First-principles data

At the PET-OMAD-S (machine-learned potential) level, ordered Na0.25Li0.75Cl [Pm-3m, #221] shows an enthalpy of mixing ΔH_mix from the Fm-3m end members LiCl and NaCl of 33.15 meV/atom.